Simulation summary

At the DFT-r2SCAN level, the (10-10) surface of Sc8Se (P-62m) (ending in half a plane of Sc2Se over Sc) shows an electron work function of 3.54 eV.
At the DFT-r2SCAN level, the (100) surface of ZrPdSi (Pnma) (ending in Zr over Pd) shows an electron work function of 2.68 eV.
At the DFT-r2SCAN level, the (010) surface of Co4Ir5 (Immm) (ending in Ir (out of Co2Ir) over 2 Co (out of Co2Ir), 3 Ir, Co2Ir, Co2Ir and 3 Ir) shows an electron work function of 4.74 eV.
According to DFT-r2SCAN, the (010) Ag$_3$Sb surface (#59) (top layer 2 Ag, then AgSb) has an electron work function of 4.05 eV.
At the DFT-r2SCAN level, the (21-34) surface of ZrNb3O6 (R-3) (ending in ZrNb3O6 over ZrNb3O6) shows an electron work function of 2.92 eV.
According to r2SCAN+rVV10, the (011) LiO$_8$ surface (#10) (top layer O, then O, O and Li) has an electron work function of 5.27 eV.
According to DFT-r2SCAN, the (103) ZrSc$_2$N$_3$ surface (#71) (top layer ZrSc2N3, then ZrSc2N3) has an electron work function of 2.10 eV.
According to DFT-r2SCAN, the (100) A15 niobium-tin surface (#223) (top layer Nb$_2$Sn, then Nb) has an electron work function of 4.18 eV.
According to DFT-r2SCAN, the (201) surface of La2MgCu2 (P4/mbm) (ending in Cu over La) has an electron work function of 3.03 eV.
At the r2SCAN+rVV10 level, the (201) Bi$_3$Sc$_4$Te surface (#65) (top layer Bi3Sc4Te, then Bi3Sc4Te) shows an electron work function of 3.81 eV.
According to DFT-r2SCAN, the (100) surface of BaNi2Al5 (Immm) (ending in BaNi2Al5 over BaNi2Al5) has an electron work function of 3.83 eV.
At the DFT-r2SCAN level, the (001) Rh$_5$ScY$_4$ surface (#123) (top layer half a plane of Rh, then Y, Rh, Y, Rh and Sc) shows an electron work function of 3.70 eV.
According to DFT-r2SCAN, the (001) surface of La2CP (P1) (ending in half a plane of La over P) has an electron work function of 1.96 eV.
According to DFT-r2SCAN, the (101) D023-Ga$_3$Zr surface (top layer half a plane of Ga, then Ga, Ga and Zr) has an electron work function of 4.35 eV.
According to DFT-r2SCAN, the (0001) hexagonal Laves phase Be$_2$Re surface (top layer 3 Be, then Re) has an electron work function of 4.47 eV.
At the DFT-r2SCAN level, the (100) NiSc$_2$ surface (#227) (top layer 4 Sc, then Sc) shows an electron work function of 3.13 eV.
At the DFT-r2SCAN level, the (001) surface of Sc2Mg2AgAu2Zn (P-4m2) (ending in AuZn over ScMg) shows an electron work function of 4.27 eV.
At the DFT-r2SCAN level, the (10$\bar{1}$1) NiAs-type SnIr surface (top layer Sn, then Ir) shows an electron work function of 4.44 eV.
At the DFT-r2SCAN level, the (101) AlZn$_2$Ni$_5$ surface (#139) (top layer Zn, then Ni and Al) shows an electron work function of 4.43 eV.
At the DFT-r2SCAN level, the (0001) TlPdLa surface (#189) (top layer La$_3$Pd, then Pd$_2$Tl$_3$) shows an electron work function of 2.65 eV.
At the r2SCAN+rVV10 level, the (100) rock salt thorium monoarsenide surface (top layer ThAs, then ThAs) shows an electron work function of 3.11 eV.
At the DFT-r2SCAN level, the (101) IrNb surface (#123) (top layer IrNb, then IrNb) shows an electron work function of 4.23 eV.
According to DFT-r2SCAN, the (101) RhYSi surface (#62) (top layer Y$_2$Si, then Rh) has an electron work function of 2.87 eV.
According to DFT-r2SCAN, the (10$\bar{1}$1) Ga$_2$Au$_2$ZrHf surface (#187) (top layer Ga, then Hf) has an electron work function of 4.27 eV.